Calculated properties

| Compound | Case | Theory | Remark | Result |
|---|---|---|---|---|
| I/Co(0001) adlayer system with atomic I | supercell area of 0.85 nm² | rev-vdW-DF2 | not checked against measurements | mean formation energy per adsorbate (8.2 per nm², against I2(g)) -1.61 eV |
| Cl adatom layer on NiSi(111) terminated by both Ni and Si atoms | supercell area of 1.16 nm² | r2SCAN+rVV10//rev-vdW-DF2 | not checked against measurements | mean formation energy per adsorbate (0.9 per nm², against Cl2(g)) -2.67 eV; mean formation energy per adsorbate (3.5 per nm², against Cl2(g)) -2.53 eV; mean formation energy per adsorbate (5.2 per nm², against Cl2(g)) -2.39 eV; mean formation energy per adsorbate (6.9 per nm², against Cl2(g)) -2.23 eV; mean formation energy per adsorbate (8.6 per nm², against Cl2(g)) -2.06 eV; mean formation energy per adsorbate (10.4 per nm², against Cl2(g)) -1.90 eV |